Calculated properties

Calculations on CH3C(C)CCH3 on Ru(0001) with rev-vdW-DF2 yield a smallest bond length between C of the adsorbate and Ru of the surface of 1.98 angstrom and a largest C-C bond length inside the adsorbate of 1.51 angstrom.